Simulation summary

Within PBEsol, Fe4AlGaO8 [F-43m] is found to have a calculated density of 5.206 g/cm3, a mean nearest-neighbour distance of 1.891 Å, an a of 8.299 Å, an average distance d$_{avg}$ from Al to the 4 nearest atoms of 1.790 Å and an average distance d$_{avg}$ from Ga to the 4 nearest atoms of 1.861 Å.
Within PBE, Ga$_{4}$SbP$_{3}$ [P-43m] is found to have a calculated density of 4.466 g/cm3, a mean nearest-neighbour distance of 2.443 Å, an a of 5.683 Å and an average distance d$_{avg}$ from Ga to the 4 nearest atoms of 2.463 Å.
Within r²SCAN, SnGe$_{3}$O$_{8}$ [C2] is found to have a calculated density of 4.199 g/cm3, a mean nearest-neighbour distance of 1.764 Å, an a of 7.031 Å, a lattice parameter b of 7.026 Å, a lattice parameter c of 7.438 Å and an interaxial angle β in the conventional cell of 90.23 °.
Nb3CN2 [P6322] was studied in PBEsol, where its calculated density equals 8.342 g/cm3, its mean nearest-neighbour distance equals 2.200 Å, its a equals 5.188 Å, its lattice parameter c equals 5.444 Å, its average distance d$_{avg}$ from N to the 6 nearest atoms equals 2.201 Å and its average distance d$_{avg}$ from C to the 6 nearest atoms equals 2.199 Å.
ZrHfNi$_{2}$Co$_{2}$Si$_{4}$ [C222] was studied in PBEsol, where its calculated density equals 7.770 g/cm3, its mean nearest-neighbour distance equals 2.360 Å, its a equals 5.227 Å, its lattice parameter b equals 9.658 Å, its lattice parameter c equals 5.227 Å and its average distance d$_{avg}$ from Co to the 4 nearest atoms equals 2.236 Å.
Hg$_{2}$CdZnS$_{3}$Se [Pmm2] was studied in PBE, where its calculated density equals 6.085 g/cm3, its mean nearest-neighbour distance equals 2.495 Å, its a equals 4.159 Å, its lattice parameter b equals 8.377 Å, its lattice parameter c equals 5.907 Å and its average distance d$_{avg}$ from Cd to the 4 nearest atoms equals 2.617 Å.
Within PBE+D3(BJ), Bi2S2BrCl [Pmn21] is found to have a calculated density of 6.348 g/cm3, a mean nearest-neighbour distance of 2.747 Å, an a of 4.022 Å, a lattice parameter b of 8.041 Å, a lattice parameter c of 9.666 Å and an average distance d$_{avg}$ from Br to the 2 nearest atoms of 3.048 Å.
Within PBEsol, Pd5Pt3 [I4/mmm] is found to have a calculated density of 15.81 g/cm3, a mean nearest-neighbour distance of 2.747 Å, an a of 5.500 Å, a lattice parameter c of 7.762 Å, an average distance d$_{avg}$ from Pt to the 12 nearest atoms of 2.748 Å and an average distance d$_{avg}$ from Pd to the 12 nearest atoms of 2.748 Å.
Within PBEsol, SrLiNaGeS$_{4}$ [I-4] is found to have a calculated density of 3.049 g/cm3, a mean nearest-neighbour distance of 2.416 Å, an a of 6.790 Å, a lattice parameter c of 7.523 Å, an average distance d$_{avg}$ from Li to the 4 nearest atoms of 2.398 Å and an average distance d$_{avg}$ from Na to the 4 nearest atoms of 2.697 Å.
Within LDA, Zn$_{2}$Mg$_{3}$CdSe$_{6}$ [P3m1] is found to have a calculated density of 4.492 g/cm3, a mean nearest-neighbour distance of 2.482 Å, an a of 4.090 Å, a lattice parameter c of 20.16 Å, an average distance d$_{avg}$ from Zn to the 4 nearest atoms of 2.459 Å and an average distance d$_{avg}$ from Mg to the 4 nearest atoms of 2.524 Å.
Within PBEsol, Bi$_{3}$Pt$_{4}$La$_{4}$Sb [P-43m] is found to have a calculated density of 10.81 g/cm3, a mean nearest-neighbour distance of 2.942 Å, an a of 6.841 Å, an average distance d$_{avg}$ from Bi to the 4 nearest atoms of 2.984 Å and an average distance d$_{avg}$ from Sb to the 4 nearest atoms of 2.899 Å.
Zn3Se2S [Imm2] was studied in r²SCAN, where its calculated density equals 4.943 g/cm3, its mean nearest-neighbour distance equals 2.375 Å, its a equals 3.941 Å, its lattice parameter b equals 11.83 Å, its lattice parameter c equals 5.567 Å and its average distance d$_{avg}$ from Se to the 4 nearest atoms equals 2.447 Å.
Within PBEsol, CoNiP2 [Pmma] is found to have a calculated density of 6.265 g/cm3, a mean nearest-neighbour distance of 2.278 Å, an a of 4.813 Å, a lattice parameter b of 3.390 Å, a lattice parameter c of 5.835 Å and an average distance d$_{avg}$ from P to the 6 nearest atoms of 2.292 Å.
SnTiSr$_{2}$O$_{6}$ [Fm-3m] was studied in PBE, where its calculated density equals 5.566 g/cm3, its mean nearest-neighbour distance equals 2.151 Å, its a equals 8.054 Å, its average distance d$_{avg}$ from Ti to the 6 nearest atoms equals 1.965 Å and its average distance d$_{avg}$ from Sn to the 6 nearest atoms equals 2.062 Å.
Zn$_{4}$CaSrP$_{4}$ [C2/m] was studied in r²SCAN, where its calculated density equals 4.310 g/cm3, its mean nearest-neighbour distance equals 2.540 Å, its a equals 15.60 Å, its lattice parameter b equals 4.049 Å, its lattice parameter c equals 7.007 Å and its interaxial angle β in the conventional cell equals 116.7 °.
Al$_{2}$Ga$_{3}$PSbAs$_{3}$ [Cm] was studied in PBE, where its calculated density equals 4.383 g/cm3, its mean nearest-neighbour distance equals 2.467 Å, its a equals 21.27 Å, its lattice parameter b equals 4.096 Å, its lattice parameter c equals 5.787 Å and its interaxial angle β in the conventional cell equals 105.7 °.
Within PBE, Cd$_{8}$S$_{4}$TeSe$_{3}$ [P3m1] is found to have a calculated density of 5.042 g/cm3, a mean nearest-neighbour distance of 2.611 Å, an a of 8.653 Å, a lattice parameter c of 7.071 Å, an average distance d$_{avg}$ from Se to the 4 nearest atoms of 2.670 Å and an average distance d$_{avg}$ from Te to the 4 nearest atoms of 2.805 Å.
Experiment gives Cu (Fm-3m) a density of 8.96 g/cm³ (fc cubic, 293 K). Within PBE, face-centered cubic copper (remark: doubtful) is found to have a calculated density of 8.799 g/cm3.
Ga$_{2}$InAl$_{2}$P$_{3}$As$_{2}$ [Cm] was studied in PBE, where its calculated density equals 3.991 g/cm3, its mean nearest-neighbour distance equals 2.429 Å, its a equals 13.33 Å, its lattice parameter b equals 4.010 Å, its lattice parameter c equals 9.850 Å and its interaxial angle β in the conventional cell equals 119.5 °.
GaScN$_{2}$ [C2/m] was studied in PBEsol, where its calculated density equals 5.771 g/cm3, its mean nearest-neighbour distance equals 2.161 Å and its average distance d$_{avg}$ from Ga to the 6 nearest atoms equals 2.149 Å.
W$_{2}$Ta$_{2}$Se$_{7}$Te [Cm] was studied in PBE+D3(BJ), where its calculated density equals 9.249 g/cm3, its mean nearest-neighbour distance equals 2.568 Å, its a equals 26.19 Å, its lattice parameter b equals 3.383 Å, its lattice parameter c equals 5.862 Å and its interaxial angle β in the conventional cell equals 102.9 °.
VHf$_{2}$WO$_{8}$ [C222] was studied in PBEsol, where its calculated density equals 7.724 g/cm3, its mean nearest-neighbour distance equals 1.977 Å, its a equals 5.538 Å, its lattice parameter b equals 10.10 Å, its lattice parameter c equals 5.533 Å and its average distance d$_{avg}$ from Hf to the 6 nearest atoms equals 2.063 Å.
Within PBE, Nb$_{4}$Si$_{3}$C [Pm-3m] is found to have a calculated density of 6.217 g/cm3, a mean nearest-neighbour distance of 2.500 Å, an a of 5.000 Å, an average distance d$_{avg}$ from C to the 6 nearest atoms of 2.500 Å and an average distance d$_{avg}$ from Si to the 6 nearest atoms of 2.500 Å.
Rb4MoSe4 [P-43m] was studied in PBE, where its calculated density equals 3.621 g/cm3, its mean nearest-neighbour distance equals 2.909 Å, its a equals 7.018 Å and its average Se nearest-neighbor distance equals 2.454 Å.
Ga$_{3}$In$_{2}$P$_{2}$Sb$_{3}$ [Imm2] was studied in r²SCAN, where its calculated density equals 5.266 g/cm3, its mean nearest-neighbour distance equals 2.498 Å, its a equals 4.283 Å, its lattice parameter b equals 21.10 Å, its lattice parameter c equals 6.045 Å and its average distance d$_{avg}$ from In to the 4 nearest atoms equals 2.698 Å.
Sc$_{2}$Ge$_{4}$TaNbO$_{16}$ [C2] was studied in PBEsol, where its calculated density equals 6.321 g/cm3, its mean nearest-neighbour distance equals 1.830 Å, its a equals 6.782 Å, its lattice parameter b equals 10.40 Å, its lattice parameter c equals 6.782 Å and its interaxial angle β in the conventional cell equals 90.00 °.
Within PBEsol, Mo$_{2}$TaW$_{3}$B$_{2}$P$_{2}$ [Pm] is found to have a calculated density of 13.04 g/cm3, a mean nearest-neighbour distance of 2.268 Å, an a of 6.257 Å, a lattice parameter b of 3.127 Å, a lattice parameter c of 6.614 Å and an interaxial angle β in the conventional cell of 97.30 °.
Hf3TiO8 [Immm] was studied in PBEsol, where its calculated density equals 8.314 g/cm3, its mean nearest-neighbour distance equals 2.008 Å, its a equals 6.276 Å, its lattice parameter b equals 6.727 Å, its lattice parameter c equals 6.730 Å and its average distance d$_{avg}$ from Ti to the 6 nearest atoms equals 1.983 Å.
Hg$_{2}$Cd$_{3}$STe$_{4}$ [Cm] was studied in PBEsol, where its calculated density equals 6.579 g/cm3, its mean nearest-neighbour distance equals 2.699 Å, its a equals 23.48 Å, its lattice parameter b equals 4.518 Å, its lattice parameter c equals 6.330 Å and its interaxial angle β in the conventional cell equals 105.6 °.
Experimentally, RbBH4 (cubic, Fm-3m) has a density of 1.92 g/cm³. cubic RbBH4 [F-43m] was studied in PBE, where its calculated density equals 1.914 g/cm3, its mean nearest-neighbour distance equals 1.523 Å and its smallest interatomic separation equals 1.231 Å.
Within PBE, Al$_{2}$GaInSc$_{2}$N$_{6}$ [Amm2] is found to have a calculated density of 5.364 g/cm3, a mean nearest-neighbour distance of 2.070 Å, an a of 4.432 Å, a lattice parameter b of 4.436 Å, a lattice parameter c of 12.99 Å and an average distance d$_{avg}$ from In to the 6 nearest atoms of 2.236 Å.
SnZrPb$_{2}$O$_{6}$ [Fm-3m] was studied in PBE, where its calculated density equals 8.343 g/cm3, its mean nearest-neighbour distance equals 2.243 Å, its a equals 8.308 Å and its average distance d$_{avg}$ from Pb to the 12 nearest atoms equals 2.937 Å.